DFT results

trigonal Pd2Sn3 [P-3m1, trigonal]; DFT-PBEsol (remark: without LO-TO splitting); highest optical phonon frequency at Γ: 143 1/cm
Hf3ZrSe5Te3 [P3m1], on the lattice of Hf3TiSe5Te3; rVV10 (remark: without LO-TO splitting); highest optical phonon frequency at Γ: 238 1/cm
Hf2VAu [P4/mmm], on the lattice of Ti2VAu; DFT-r2SCAN; bulk resistivity at room temperature: 23 μΩ·cm
BeCd2Te3 [Cc]; PET-OMat-S (machine-learned potential); formation energy per atom: -0.4 eV per atom